At the PBEsol level, La3CuZrS7 (space group P6_3) shows a hole effective mass (harmonic mean over directions) of 1.160 m₀.
At the mBJ level, ordered AlP0.2As0.6Sb0.2 (space group C2) (C2-ordered, unlike-pair fraction 50%) shows a hole effective mass (harmonic mean over directions) of 0.333 m₀.
According to PBEsol, Ca2PbO4 (space group I4/mmm) has a hole effective mass (harmonic mean over directions) of 1.304 m₀.
According to LDA, BeIn2SiN4 (space group I-42m) has a hole effective mass (harmonic mean over directions) of 0.402 m₀.
At the PBEsol level, Ba2Bi2O5 (space group P2_1/c) (at p = 3 GPa) shows a hole effective mass (harmonic mean over directions) of 1.341 m₀.
At the rev-vdW-DF2 level, ordered Sn0.625Ge0.375O (space group P4mm) (biaxial ε_∥ = -0.75%, (001) plane) shows a hole effective mass (harmonic mean over directions) of 2.125 m₀, a strain energy E_s of 1.202 meV atom⁻¹ and a mean in-plane stress (negative in compression) of -1.372 GPa.
At the r2SCAN level, rhombohedral Ba2BiTaO6 (remark: doubtful) shows a hole effective mass (harmonic mean over directions) of 0.411 m₀.
According to BEEF-vdW, Lu3Ga2Al2N7 (space group R3m) has a hole effective mass (harmonic mean over directions) of 0.413 m₀.
According to HSE06, Pb4Sn2SeTe5 (space group P3m1) (remark: doubtful) has a hole effective mass (harmonic mean over directions) of 0.094 m₀.
At the r2SCAN+D3(BJ) level, C13H10N4Te5 (space group C2) shows a hole effective mass (harmonic mean over directions) of 1.214 m₀.
According to PBEsol, cubic BAs (space group F-43m) has a hole effective mass (harmonic mean over directions) of 0.229 m₀.
At the PBEsol level, Si5GeP8 (space group Cc) shows a hole effective mass (harmonic mean over directions) of 1.614 m₀.